Calculated properties

Crystal, Symmetry, Method, Mean distance from In to its 12 nearest neighbours [Å], Mean distance from Cd to its 12 nearest neighbours [Å]
Ti10CdIn, C2/m, r²SCAN, 2.956, 2.954